Calculated properties

Q: What does r²SCAN+rVV10 give for C13H14O4 [P-1, #2]?
A: The K/G is 3.11, the longitudinal elastic wave velocity (v_l) is 3.94 km s⁻¹, the shear-wave speed c_s is 1.87 km s⁻¹, the Debye sound velocity v_D is 2.10 km s⁻¹, the T_Debye is 296 K and the minimum lattice thermal conductivity κ_min is 0.96 W m-1 K-1.